Simulation summary

compound	space group	functional	energy measured from that of the Pm ordering with an unlike-pair fraction of 40% [meV atom⁻¹]
Pb3SnSeSTe2	Cm	SevenNet-0 (machine-learned potential)	-2.789